DFT results

La₂NCl₃ [Ibam], biaxial ε∥ = -0.5%, (001) plane / HSE06@PBE / theoretical band gap 4.65 eV
Na₂H₂OSe [Pm], 8 GPa / LDA / longest distance from H to its first shell of neighbours 1.504 Å / change in volume -19.08 %